{"compound": "GaN", "system": "gallium-site iridium (Ir_Ga), charge 0, spin 1, about Cs symmetry, nucleus: Ga with 4 N at 1.94 to 1.97 Å, 3.26 Å from the atom with the most spin", "method": "PBEsol on HSE06 geometries", "remark": "the isotropic part lacks core polarization", "isotropic hyperfine parameter a(⁶⁹Ga) [MHz]": 22.4, "⁶⁹Ga anisotropic hyperfine parameter b (A∥ = a + 2b) [MHz]": 1.16}